Calculated properties

r2SCAN gives ClSeY [Pmmn] a formation energy of -2.39 eV per atom.

r2SCAN+rVV10 predicts that AgGe2Te3 [P-1] has a formation energy of 0.01 eV per atom.

r2SCAN+U predicts that Mn2O6SbV [P1] has a formation energy of -2.06 eV per atom.

PBE0 gives MgPdF6 [R-3] a formation energy of -2.24 eV per atom.